{"formula": "WZr₃N₆", "sg": "Cmc2₁", "case": "molybdenum at the tungsten position, 1 of 4 replaced", "xc": "r2SCAN", "remark": "doubtful", "substitutional energy [eV]": 0.4}
{"formula": "Co₃PdSiGe₃", "sg": "Cm", "case": "indium at the palladium position, 1 of 4 replaced", "xc": "HSE06", "substitutional energy [eV]": 2.1}